With SCAN, we obtain for W4SeS3Te4 in Cm, no. 8 a hole effective mass (harmonic mean over directions) of 1.282 m0.
With AM05, we obtain for MgCdZnTe3 (magnesium cadmium zinc telluride) in R3m, no. 160 a hole effective mass (harmonic mean over directions) of 0.247 m0.
With mBEEF, we obtain for CaOBr in C2/m, no. 12 (remark: doubtful) a hole effective mass (harmonic mean over directions) of 3.232 m0.
With r2SCAN+rVV10, we obtain for Li5HF4 in R-3m, no. 166 a hole effective mass (harmonic mean over directions) of 1.547 m0.
With r²SCAN, we obtain for BaScTe2F in P4/mmm, no. 123 a hole effective mass (harmonic mean over directions) of 0.320 m0.
With PBEsol, we obtain for Li2Ba2PAs in P-6m2, no. 187 a hole effective mass (harmonic mean over directions) of 0.218 m0, a Hill-averaged shear modulus GH of 29.96 GPa, an aggregate Young's modulus Y (VRH) of 72.28 GPa, a C11 of 85.12 GPa and a C12 of 18.50 GPa.
With optB88-vdW, we obtain for InSbTeSSe in Pm, no. 6 a hole effective mass (harmonic mean over directions) of 0.466 m0 and a maximum zone-centre phonon frequency ω_max of the modelled cell of 290.7 cm-1.
With SOGGA, we obtain for YIn3GaN5 in R3m (remark: doubtful: the gap is so narrow that the bands may be inverted) a hole effective mass (harmonic mean over directions) of 0.424 m0.
With r2SCAN+D4, we obtain for NaCd2InSe4 (sodium cadmium indium selenide) in I-42m, no. 121 a hole effective mass (harmonic mean over directions) of 0.387 m0 and a maximum zone-centre phonon frequency ω_max of the modelled cell of 214.6 cm-1.
With r2SCAN+rVV10, we obtain for ZrW2O8 in P-3m1 (remark: doubtful: it relaxed to a cell whose proportions differ from the given one's by over 8%) a hole effective mass (harmonic mean over directions) of 2.611 m0.
With LDA, we obtain for MgCd3STe3 in R3m, no. 160 a hole effective mass (harmonic mean over directions) of 0.188 m0.
Calculations on Zr4S2TeSe5 in P1 with r2SCAN+D3(BJ) yield a hole effective mass (harmonic mean over directions) of 0.249 m0 and a mixing energy relative to Zr2SSe3 and Zr2STe3 in the Cm structure of 5.574 meV per atom.
With r2SCAN+D3(BJ)-ATM, we obtain for Sr3Ca3SnS8 in R-3m a hole effective mass (harmonic mean over directions) of 0.625 m0.
Calculations on Sr2YAgS4 (strontium yttrium silver sulfide) in P2/m, no. 10 with r2SCAN+SOC yield a hole effective mass (harmonic mean over directions) of 0.628 m0.
With r²SCAN, we obtain for In3GaAl2P4As2 in Cm, no. 8 a hole effective mass (harmonic mean over directions) of 0.212 m0, a maximum zone-centre phonon frequency ω_max of the modelled cell of 415.3 cm-1 and a mixing energy relative to Ga2AlP2As and In2AlP2As in the Cm structure of -3.899 meV per atom.
With r²SCAN, we obtain for In2SnTe2S3 in P1 (remark: doubtful) a hole effective mass (harmonic mean over directions) of 0.733 m0.
Calculations on Cs2PbCl2At2 in I4/mmm with LDA yield a hole effective mass (harmonic mean over directions) of 0.375 m0, a Hill-averaged shear modulus GH of 5.64 GPa, an aggregate Young's modulus Y (VRH) of 15.43 GPa, a C11 of 47.88 GPa and a C12 of 10.66 GPa.
With optB88-vdW, we obtain for RbCa2TaO5 (rubidium calcium tantalum oxide) in Immm, no. 71 (remark: doubtful) a hole effective mass (harmonic mean over directions) of 2.005 m0.
Calculations on MgThN2 (magnesium thorium nitride) in Pmmn, no. 59 with PBEsol yield a hole effective mass (harmonic mean over directions) of 1.116 m0, a Hill-averaged shear modulus GH of 56.03 GPa, an aggregate Young's modulus Y (VRH) of 142.6 GPa, a Poisson's ratio (Hill) of 0.272, a longitudinal wave speed cL in a polycrystal of 4.842 km s⁻¹ and an isotropic aggregate VS of 2.708 km s⁻¹.
Calculations on Ba4SnGeSeS7 in P1 with r²SCAN (remark: doubtful) yield a hole effective mass (harmonic mean over directions) of 0.618 m0.
With PBEsol, we obtain for KTlS2 (potassium thallium sulfide) in P-6m2, no. 187 a hole effective mass (harmonic mean over directions) of 1.245 m0, a Hill-averaged shear modulus GH of 8.69 GPa, an aggregate Young's modulus Y (VRH) of 23.10 GPa, a C11 of 45.86 GPa and a C12 of 35.61 GPa.
With r2SCAN+D4, we obtain for RbMg4As3 (rubidium magnesium arsenide) in P4/mmm, no. 123 a hole effective mass (harmonic mean over directions) of 0.748 m0.
With PBEsol, we obtain for Al2GeO5 in Cmcm, no. 63 a hole effective mass (harmonic mean over directions) of 2.250 m0, a Hill-averaged shear modulus GH of 102.5 GPa, an aggregate Young's modulus Y (VRH) of 263.0 GPa, a Poisson's ratio (Hill) of 0.284 and a longitudinal wave speed cL in a polycrystal of 8.876 km s⁻¹.
With r²SCAN, we obtain for NaGaSbH in P3m1, no. 156 a hole effective mass (harmonic mean over directions) of 0.155 m0.
Calculations on CaAgSeCl in R-3m, no. 166 with optB88-vdW (remark: doubtful: it relaxed to a cell whose proportions differ from the given one's by over 8%) yield a hole effective mass (harmonic mean over directions) of 0.773 m0, a Hill-averaged shear modulus GH of 16.57 GPa, an aggregate Young's modulus Y (VRH) of 44.15 GPa, a C11 of 77.08 GPa and a C12 of 44.46 GPa.
Calculations on RbHI2 in C2/c, no. 15 with LDA yield a hole effective mass (harmonic mean over directions) of 0.647 m0.
With r²SCAN, we obtain for Cs3SO4H in P-43m, no. 215 a hole effective mass (harmonic mean over directions) of 0.594 m0.
With r²SCAN, we obtain for K2CaCdSb2 (potassium calcium cadmium antimonide) in P-4m2, no. 115 (remark: doubtful) a hole effective mass (harmonic mean over directions) of 0.398 m0.
With PBEsol, we obtain for Li2CdI4 (lithium cadmium iodide) in Cmmm, no. 65 (remark: doubtful) a hole effective mass (harmonic mean over directions) of 0.914 m0.
With optPBE-vdW, we obtain for Ba2GeI6 in R-3m, no. 166 a hole effective mass (harmonic mean over directions) of 1.491 m0.
Calculations on CsCaIrH6 (cesium calcium iridium hydride) in F-43m, no. 216 with HSE06 (remark: doubtful) yield a hole effective mass (harmonic mean over directions) of 8.015 m0.
With TPSS, we obtain for RbNaCdS2 (rubidium sodium cadmium sulfide) in I-4m2, no. 119 a hole effective mass (harmonic mean over directions) of 0.927 m0.